An As_O center in rutile tin dioxide (P4₂/mnm, no. 136) (6.25% As substitution) was studied in DD-r²SCANH, where its calculated gap between filled and empty levels equals 2.041 eV, its net spin moment of the cell equals 1 μB and its largest spin moment on one atom equals 0.472 μB.
Within BEEF-vdW, a Hf_Sc center (site 2 of 3) in Sc₆AlN₇ (Immm, no. 71) (16.7% Hf substitution) is found to have a calculated gap between filled and empty levels of 0.000 eV.
Within HSE, In₆GaP₆Sb (Cm, no. 8) (remark: doubtful: the run may have ended in a false, metastable or unconverged electronic or spin state) is found to have a calculated gap between filled and empty levels of 0.155 eV.
A V_S× center in ordered PbS₀.₂₅Se₀.₇₅ (Imm2, no. 44) (supercell of 32 atoms) was studied in r²SCAN, where its calculated gap between filled and empty levels equals 0.000 eV.
A Ba_K center in ordered K₀.₅Na₀.₅CdSb (P3̄m1, no. 164) (substituted fraction x = 1/4) was studied in rev-vdW-DF2, where its calculated gap between filled and empty levels equals 0.000 eV.
Within GGA-PBEsol, a Bi_As center (site 3 of 6) in ordered In₀.₁₂₅Ga₀.₈₇₅P₀.₂₅As₀.₇₅ (Cm, no. 8) (substituted fraction x = 1/12) is found to have a calculated gap between filled and empty levels of 0.102 eV.
A Sb_Te center in KAuTe₂ (P4/mbm, no. 127) (substituted fraction x = 1/16) was studied in GGA-PBEsol, where its calculated gap between filled and empty levels equals 0.053 eV.
Within HSE, Ru substituting for In (site 2 of 6) in In6Al2P7Sb (R3m) (1 in 18) is found to have a calculated gap between filled and empty levels of 0.000 eV, a net spin moment of the cell of 1 μB and a largest spin moment on one atom of 0.794 μB.
A Mo_Se× center (site 3 of 4) in a sheet of ordered W₀.₂₅Mo₀.₇₅SeTe (supercell of 72 atoms) was studied in DFT-LDA, where its calculated gap between filled and empty levels equals 0.115 eV.
A Pb_In center in AgInPtO₄ (Imma, no. 74) (substituted fraction x = 1/4) was studied in r²SCAN+rVV10 (remark: doubtful: the moment doesn't fit the electron count, so bands are partly filled on this k-mesh), where its calculated gap between filled and empty levels equals 0.000 eV.
Within r²SCAN, a Se_P center (site 3 of 3) in In₇NP₆ (Cm, no. 8) (substituted fraction x = 1/12) is found to have a calculated gap between filled and empty levels of 0.000 eV.
Within GGA-PBEsol, an I_Te center (site 1 of 6) in ordered Sn₀.₃₇₅Ge₀.₆₂₅Se₀.₂₅Te₀.₇₅ (Cm, no. 8) (substituted fraction x = 1/18) is found to have a calculated gap between filled and empty levels of 0.000 eV.
In₂AlPSb₂ (P3m1, no. 156) was studied in HSE, where its calculated gap between filled and empty levels equals 0.076 eV.
A neutral As vacancy (site 1 of 3) in Al6PAs5 (P-4m2) (48-atom cell) was studied in RS-DDH, where its calculated gap between filled and empty levels equals 0.000 eV and its largest spin moment on one atom equals 0.057 μB.
Within DFT-LDA, an Arᵢ× center in SrPtPoO₆ (P312, no. 149) (supercell of 27 atoms) is found to have a calculated gap between filled and empty levels of 0.759 eV.
In₃NP₂ (Cm, no. 8) was studied in r²SCAN+D3(BJ)-ATM, where its calculated gap between filled and empty levels equals 0.000 eV.
Within mBEEF, an Ir_Ru center in SrRu₂O₆ (P3̄1m, no. 162) (substituted fraction x = 1/6) is found to have a calculated gap between filled and empty levels of 0.573 eV.
Within PBE0-1/3, a V_Cu× center in LiSr₂CuO₄ (P4/mmm, no. 123) (supercell of 32 atoms) is found to have a calculated gap between filled and empty levels of 2.098 eV, a net spin moment of the cell of 3 μB and a largest spin moment on one atom of 0.599 μB.
Within GGA-PBEsol, Cd substituting for In (site 2 of 3) in Ag3CuIn4Te8 (P-4) (1 in 8) is found to have a calculated gap between filled and empty levels of 0.000 eV.
Within DD-RSH-CAM, a W_Cu center in 3R-YCuO₂ (substituted fraction x = 1/13) is found to have a calculated gap between filled and empty levels of 2.541 eV, a net spin moment of the cell of 1 μB and a largest spin moment on one atom of 0.703 μB.
A Bi_Si center in HfPdSi (Pnma, no. 62) (substituted fraction x = 1/8) was studied in LDA+SOC, where its calculated gap between filled and empty levels equals 0.000 eV.
Within r²SCAN, a Pb_As center in Ca₂AlGeAs (P1̄, no. 2) (substituted fraction x = 1/6) is found to have a calculated gap between filled and empty levels of 0.085 eV.
Within SCAN0, a V_Te× center (7-fold site) in K₆MnTe₄ (P6₃mc, no. 186) (supercell of 44 atoms) is found to have a calculated gap between filled and empty levels of 1.546 eV, a net spin moment of the cell of 20 μB and a largest spin moment on one atom of 4.662 μB.
roquesite (copper indium sulfide) was studied in PBEsol+D3(BJ), where its calculated gap between filled and empty levels equals 0.000 eV.
A Sb_Se center (next to 3 Hf) in Hf₂ZrS₄Se₂ (P3m1, no. 156) (substituted fraction x = 1/8) was studied in HSE06+D3(BJ), where its calculated gap between filled and empty levels equals 0.000 eV.
Within GGA-PBEsol, B substituting for Si (site 1 of 5) in Sn3Si5Ge8 (P3m1) (1 in 15) is found to have a calculated gap between filled and empty levels of 0.000 eV.
A Zn_Ga center (site 3 of 5) in Ga₅AlAs₃Sb₃ (Pm, no. 6) (substituted fraction x = 1/10) was studied in HSE, where its calculated gap between filled and empty levels equals 0.000 eV.
A C_O center in cubic antiperovskite Ca₃GeO (Pm3̄m, no. 221) (25% C substitution) was studied in HSE (remark: doubtful: the moment doesn't fit the electron count, so bands are partly filled on this k-mesh), where its calculated gap between filled and empty levels equals 0.000 eV, its net spin moment of the cell equals 1.25 μB and its largest spin moment on one atom equals 0.364 μB.
Within rVV10, a Pd_Sb center in rhombohedral antimony telluride (R3̄m, no. 166) (substituted fraction x = 1/14) is found to have a calculated gap between filled and empty levels of 0.000 eV.
Within DD-r²SCANH, a Li_Mg center (site 1 of 3) in Mg₃MoO₆ (R3, no. 146) (substituted fraction x = 1/21) is found to have a calculated gap between filled and empty levels of 0.000 eV, a net spin moment of the cell of 1 μB and a largest spin moment on one atom of 0.248 μB.
Rb substituting for Cs in CsKMgPb (P21/m) (12.5% Rb) was studied in DFT-LDA, where its calculated gap between filled and empty levels equals 0.000 eV.
Within HSEsol, a Nb_V center in VP₂O₇ (P2₁, no. 4) (substituted fraction x = 1/4) is found to have a calculated gap between filled and empty levels of 1.512 eV, a net spin moment of the cell of 4 μB and a largest spin moment on one atom of 1.641 μB.